DFT-PBEsol gives tetragonal FeAlSn (No. 107) a polycrystalline longitudinal sound velocity of 5.358 km/s, an aggregate shear-wave velocity V$_S$ of 2.898 km/s and a θ$_D$ from elastic constants of 388.5 K. EAM (force field) gives cubic TaW$_2$Cu (No. 225) a polycrystalline longitudinal sound velocity of 4.704 km/s, an aggregate shear-wave velocity V$_S$ of 2.482 km/s and a θ$_D$ from elastic constants of 331.2 K. DFT-PBEsol predicts that orthorhombic Y$_3$Fe$_3$Sn (No. 63) has a polycrystalline longitudinal sound velocity of 4.633 km/s, an aggregate shear-wave velocity V$_S$ of 2.434 km/s and a θ$_D$ from elastic constants of 301.7 K. DFT-PBEsol predicts that LiVIrAl (F-43m) has a polycrystalline longitudinal sound velocity of 5.902 km/s, an aggregate shear-wave velocity V$_S$ of 3.340 km/s and a θ$_D$ from elastic constants of 470.4 K. PET-MAD-S 1.6 (machine-learned potential) gives cubic LiBaSrO$_6$At (No. 216) a polycrystalline longitudinal sound velocity of 5.145 km/s, an aggregate shear-wave velocity V$_S$ of 3.136 km/s and a θ$_D$ from elastic constants of 429.9 K. DFT-PBEsol predicts that MoAu5 (Cmmm) (on the lattice of MoRh5) has a polycrystalline longitudinal sound velocity of 5.177 km/s, an aggregate shear-wave velocity V$_S$ of 1.761 km/s and a θ$_D$ from elastic constants of 248.9 K. SevenNet-l3i5 (machine-learned potential) gives cubic W$_6$InSn (No. 200) a polycrystalline longitudinal sound velocity of 4.191 km/s, an aggregate shear-wave velocity V$_S$ of 1.924 km/s and a θ$_D$ from elastic constants of 250.8 K. DFT-r2SCAN predicts that Pb3SnS4 (Pm-3m) has a polycrystalline longitudinal sound velocity of 3.834 km/s, an aggregate shear-wave velocity V$_S$ of 2.168 km/s and a θ$_D$ from elastic constants of 242.0 K. DFT-PBEsol gives cubic LiInSi (No. 216) a polycrystalline longitudinal sound velocity of 5.191 km/s, an aggregate shear-wave velocity V$_S$ of 3.204 km/s and a θ$_D$ from elastic constants of 388.8 K. DFT-PBEsol predicts that Fe14AlSn (Cmmm) has a polycrystalline longitudinal sound velocity of 5.870 km/s, an aggregate shear-wave velocity V$_S$ of 3.177 km/s and a θ$_D$ from elastic constants of 466.6 K. MACE-MPA-0 (machine-learned potential) gives cubic MoFe$_4$Au (No. 216) a polycrystalline longitudinal sound velocity of 5.316 km/s, an aggregate shear-wave velocity V$_S$ of 2.913 km/s and a θ$_D$ from elastic constants of 413.6 K. DFT-PBEsol predicts that monoclinic NiAu$_2$ (No. 12) has a polycrystalline longitudinal sound velocity of 3.759 km/s, an aggregate shear-wave velocity V$_S$ of 1.550 km/s and a θ$_D$ from elastic constants of 212.7 K. DFT-r2SCAN gives orthorhombic FePd$_2$PtNi$_4$ (No. 47) a polycrystalline longitudinal sound velocity of 5.249 km/s, an aggregate shear-wave velocity V$_S$ of 2.702 km/s and a θ$_D$ from elastic constants of 387.5 K. PET-OMat-S (machine-learned potential) predicts that cubic FeAg$_3$ (No. 221) (remark: not the ground state) has a polycrystalline longitudinal sound velocity of 3.556 km/s, an aggregate shear-wave velocity V$_S$ of 1.285 km/s and a θ$_D$ from elastic constants of 169.9 K. SevenNet-0 (machine-learned potential) predicts that cubic YGaF$_6$ (No. 225) has a polycrystalline longitudinal sound velocity of 6.582 km/s, an aggregate shear-wave velocity V$_S$ of 3.346 km/s and a θ$_D$ from elastic constants of 432.0 K. DFT-r2SCAN gives orthorhombic Al$_5$P$_2$AsSb$_2$ (No. 44) a polycrystalline longitudinal sound velocity of 5.995 km/s, an aggregate shear-wave velocity V$_S$ of 3.425 km/s and a θ$_D$ from elastic constants of 391.1 K. PET-OMat-S (machine-learned potential) gives cubic Au$_7$Al (No. 225) a polycrystalline longitudinal sound velocity of 3.076 km/s, an aggregate shear-wave velocity V$_S$ of 0.939 km/s and a θ$_D$ from elastic constants of 122.4 K. PET-OMat-S (machine-learned potential) gives InAl2Ga2Sb5 (P1) a polycrystalline longitudinal sound velocity of 3.972 km/s, an aggregate shear-wave velocity V$_S$ of 2.268 km/s and a θ$_D$ from elastic constants of 238.0 K. DFT-PBEsol gives tetragonal Co$_2$Ag (No. 139) a polycrystalline longitudinal sound velocity of 5.155 km/s, an aggregate shear-wave velocity V$_S$ of 2.681 km/s and a θ$_D$ from elastic constants of 384.0 K. SevenNet-l3i5 (machine-learned potential) gives cubic Y$_3$TiO (No. 221) a polycrystalline longitudinal sound velocity of 5.197 km/s, an aggregate shear-wave velocity V$_S$ of 2.406 km/s and a θ$_D$ from elastic constants of 292.4 K. MACE-MPA-0 (machine-learned potential) gives cubic LuNbCo$_4$ (No. 216) a polycrystalline longitudinal sound velocity of 4.358 km/s, an aggregate shear-wave velocity V$_S$ of 2.021 km/s and a θ$_D$ from elastic constants of 282.4 K. PET-OMat-S (machine-learned potential) predicts that cubic W$_3$Pt (No. 223) has a polycrystalline longitudinal sound velocity of 4.420 km/s, an aggregate shear-wave velocity V$_S$ of 1.923 km/s and a θ$_D$ from elastic constants of 256.5 K. PET-OMat-S (machine-learned potential) gives NbAg7 (Fm-3m) a polycrystalline longitudinal sound velocity of 3.614 km/s, an aggregate shear-wave velocity V$_S$ of 1.577 km/s and a θ$_D$ from elastic constants of 201.8 K. SevenNet-l3i5 (machine-learned potential) gives cubic LuCu$_6$N$_8$ (No. 225) a polycrystalline longitudinal sound velocity of 5.420 km/s, an aggregate shear-wave velocity V$_S$ of 1.746 km/s and a θ$_D$ from elastic constants of 248.7 K.